DFT results

- NH2 adsorbed on bare Ni(100), coverage 1.04 per nm², intact: vdW-DF2 length of the shortest adsorbate-to-surface N-Ni bond 1.96 angstrom